Simulation summary

According to DFT-PBEsol, intermetallic CaPdAg4 (F-43m) ((111) plane strained biaxially by +0.5%) has a lowest ω_opt(Γ) (< 0 if imaginary) of 35.73 cm^-1.